When TlBO3 (space group R-3c) is calculated with DFT-r2SCAN, the crystal density is 7.58 g/cc, the formation energy ΔE$_{cp}$ relative to the most competing phases is -33 meV atom⁻¹ and the crystal binding energy relative to isolated atoms is 5.06 eV atom⁻¹.
We ran r²SCAN+rVV10 on CeAsS (space group Pnma, orthorhombic) and found that its crystal density is 6.05 g/cc, its formation energy ΔE$_{cp}$ relative to the most competing phases is -111 meV atom⁻¹, its crystal binding energy relative to isolated atoms is 5.33 eV atom⁻¹ and its density of states at the Fermi level is 0.40 per eV per atom.
When pyrochlore gadolinium ruthenate is calculated with DFT-r2SCAN, the crystal density is 7.79 g/cc, the formation energy ΔE$_{cp}$ relative to the most competing phases is -14 meV atom⁻¹ and the crystal binding energy relative to isolated atoms is 6.08 eV atom⁻¹.
We ran DFT-r2SCAN on Ge$_2$Te$_3$ (space group P$\bar{3}$1c, trigonal) and found that its crystal density is 4.85 g/cc, its formation energy ΔE$_{cp}$ relative to the most competing phases is 5 meV atom⁻¹ and its crystal binding energy relative to isolated atoms is 2.97 eV atom⁻¹.